DFT results

the NH₂⁻ + SnH fragmentation channel in DEA to gaseous SnH(NH₂) was studied in B2GP-PLYP-D3(BJ)//ωB97X-D3(BJ) (remark: not checked against measurements), where its thermochemical threshold energy at 0 K equals 2.54 eV.
the dissociative attachment process e + HfF₃Cl → F⁻ + HfF₂Cl in the gas phase was studied in ωB97M-V//ωB97X-D3(BJ) (remark: not checked against measurements), where its thermochemical threshold energy at 0 K equals 3.58 eV.
the ionizing electron–TaCl₅(PH₃) collision producing TaCl₅ + PH₃⁺ + 2e in the gas phase was studied in PBE0-D3(BJ)//ωB97X-D3(BJ) (remark: not checked against measurements), where its thermochemical threshold energy at 0 K equals 10.41 eV.
the dissociative attachment process e + FeBr₂(CO) → Br⁻ + FeBr(CO) in the gas phase was studied in PBE0-D3(BJ)//ωB97X-D3(BJ) (remark: not checked against measurements), where its thermochemical threshold energy at 0 K equals -0.34 eV.
the gas-phase dissociative ionization e⁻ + PCl2(SMe) → PCl2⁺ + SMe + 2 e⁻ was studied in B2GP-PLYP-D3(BJ)//ωB97X-D3(BJ) (remark: not checked against measurements), where its thermochemical threshold energy at 0 K equals 11.21 eV.
Within B2GP-PLYP-D3(BJ)//ωB97X-D3(BJ), the gas-phase dissociative electron attachment e⁻ + Ir(C5Me5)(CO) → Ir(CO) + C5Me5⁻ (remark: not checked against measurements; a ground state's spin is unsure) is found to have a thermochemical threshold energy at 0 K of 2.21 eV.
Within B2GP-PLYP-D3(BJ)//ωB97X-D3(BJ), the gas-phase electron-impact dissociative ionization e + AlCl₂(OH) → AlCl(OH)⁺ + Cl + 2e (remark: not checked against measurements) is found to have a thermochemical threshold energy at 0 K of 12.49 eV.
Within B2GP-PLYP-D3(BJ)//ωB97X-D3(BJ), the gas-phase dissociative ionization e⁻ + Si(OMe)3(O2CH) → Si(OMe)2(O2CH)⁺ + OCH3 + 2 e⁻ (remark: not checked against measurements) is found to have a thermochemical threshold energy at 0 K of 11.00 eV.